DFT results

| crystal | space group | system | method | remark | result |
|---|---|---|---|---|---|
| Hf$_{6}$CrSn$_{2}$ | P-62m, no. 189 | - | GGA-PBEsol | - | calculated band gap 0.00 eV |
| V$_{3}$NiPt | Cmcm, no. 63 | - | r²SCAN | - | density 10.39 g/cm³; mean distance to the nearest neighbour 2.574 Å; lattice constant a 3.643 Å; lattice constant b 19.61 Å; lattice constant c 3.639 Å; mean distance from Ni to its 12 nearest neighbours 2.630 Å |
| HfMoGe(100) slab | Pnma, no. 62 | slab thickness = 10.4 Å | r²SCAN | - | work function 3.25 eV |
| ordered W$_{0.8}$Mo$_{0.2}$(100) slab | I4/m, no. 87 | slab thickness = 10.6 Å | HSE | - | work function 4.23 eV |
| GaBi$_{2}$(110) slab | I4/mmm, no. 139 | slab thickness = 13.2 Å | GGA-PBEsol | - | calculated band gap 0.00 eV |
| MnIr$_{3}$Al$_{2}$(10-10) slab | P-3m1, no. 164 | slab thickness = 11.0 Å | MACE-MPA-0 (machine-learned potential) | - | surface energy 2.31 J/m2 |
| MgScPt | Pnma | (001) surface, 16.5 Å film | HISS | - | calculated band gap 0.00 eV |
| CaYCu$_{2}$Ga$_{4}$(110) slab | Amm2, no. 38 | slab thickness = 8.9 Å | r²SCAN | - | mean distance to the nearest neighbour 2.551 Å; distance between the film's outermost nuclei 8.056 Å; shortest distance between two atoms 2.405 Å |
| Ti2Ag | I4/mmm | Al substituting for Ti, 1 in 18 | PBEsol+DMFT | - | largest lasting moment of a d shell in the paramagnet 0.126 μB; largest instantaneous moment of a d shell 1.678 μB |
| Rh$_{3}$Sn(10-10) slab | P6$_{3}$/mmc, no. 194 | slab thickness = 9.6 Å | r2SCAN+SOC | - | density of states within about 0.2 eV of the Fermi level 0.816 states/eV per atom |
| Rh$_{2}$ZnIn$_{5}$(001) slab | P4$_{2}$/m, no. 84 | slab thickness = 7.1 Å | r²SCAN | - | calculated band gap 0.00 eV |
| FeB-type TiSi(110) slab | Pnma, no. 62 | slab thickness = 4.7 Å | HSE | - | density of states within about 0.2 eV of the Fermi level 0.519 states/eV per atom |
| FeAuSb$_{4}$(010) slab | P2$_{1}$/c, no. 14 | slab thickness = 12.8 Å | SCAN+rVV10 | - | calculated band gap 0.00 eV |
| NiCu$_{3}$(11-20) slab | P-6m2, no. 187 | slab thickness = 3.7 Å | PBEsol+DMFT | - | largest lasting moment of a d shell in the paramagnet 0.691 μB; largest instantaneous moment of a d shell 1.024 μB; mass enhancement of the quasiparticles 4.117 |
| Ag3Zn4Al4 | P-1 | neutral Zn-on-Al antisite (next to 4 Ag, 3 Al and 5 Zn), 33-atom cell, from the pure elements | GGA-PBEsol | - | defect formation energy 0.06 eV |
| Ga3PAs2 | C2 | (100) surface, 11.8 Å film | vdW-DF-cx | - | ionization energy 4.92 eV |
| TaMoS$_{4}$ | Pc, no. 7 | sheet, number of layers: 1 | HSE06+D3(BJ) | - | density of states within about 0.2 eV of the Fermi level 0.339 states/eV per atom |
| CaCoAsO$_{4}$F | C2/c, no. 15 | neutral calcium-site vacancy (VCa), pure-element reservoirs, 32-atom supercell | r2SCAN+rVV10 | doubtful: the cell isn't fully relaxed | defect formation energy 8.02 eV |
| YScAuAg | - | (110) film, with a thickness of about 10 Å | HSE | - | density of states within about 0.2 eV of the Fermi level 0.716 states/eV per atom |
| YZn$_{2}$Ga$_{2}$ | P4/nmm, no. 129 | neutral gallium-site vacancy (VGa) (4-fold site), cell size N$_{atoms}$ = 30 | vdW-DF2 | - | density of states within about 0.4 eV of the Fermi level 0.324 states/eV per atom |
| NaHF$_{2}$(001) slab | Pnnm, no. 58 | slab thickness = 5.2 Å | BLYP | - | electron affinity 1.37 eV |
| NbNi$_{2}$Te$_{2}$Se | P-1, no. 2 | - | BEEF-vdW | - | density of states within about 0.4 eV of the Fermi level 0.597 states/eV per atom |
| Ti6AuAs2 | P31m | neutral C interstitial, 27-atom cell | r2SCAN+SOC | - | density of states within about 0.4 eV of the Fermi level 0.667 states/eV per atom |
| Mg$_{3}$Y$_{3}$PtSi$_{2}$(10-10) slab | P-62m, no. 189 | slab thickness = 6.2 Å | r²SCAN | - | surface energy 1.38 J/m2 |
| CsAlCl$_{4}$ | Pnma, no. 62 | neutral aluminum-site vacancy (VAl), cell size N$_{atoms}$ = 24 | DD-RSH-CAM | - | net spin moment of the cell 1 μB; largest spin moment on one atom 0.404 μB |
| MgScNO | P4/mmm | - | HSE | - | lattice constant a 3.108 Å; lattice constant c 4.355 Å; density 3.919 g/cm³; mean distance to the nearest neighbour 2.178 Å; mean distance from Sc to its 6 nearest neighbours 2.191 Å |
| NaICl$_{2}$ | R-3m, no. 166 | substitutional tellurium impurity at the iodine site (TeI), 1 out of 7 | r²SCAN | - | lattice constant a 4.303 Å; lattice constant c 23.49 Å; mean distance from the doped site to its 2 nearest neighbours 2.613 Å; change in volume per atom -1.030 % |
| Mg3VRh4 | P4/mmm | neutral Mg vacancy (8-fold site), 32-atom cell, from the pure elements | SevenNet-0 (machine-learned potential) | - | defect formation energy 3.63 eV |
| BaPdSn | P2$_{1}$3, no. 198 | - | HSE | - | density of states within about 0.4 eV of the Fermi level 0.279 states/eV per atom |
| Zr2Ti3Ge4 | P21/c | (010) surface, 10.3 Å film | r2SCAN+D3(BJ)-ATM | - | work function 3.31 eV |
| ZnSe | C222, no. 21 | - | HSE | - | median energy of the optical transitions 5.542 eV |
| TiPdGe | P-62m, no. 189 | substitutional silver impurity at the germanium site (AgGe) (next to 6 Pd and 3 Ti), 1 out of 9 | MS2 | doubtful: it includes the strain energy of another functional's geometry | substitution energy 2.31 eV |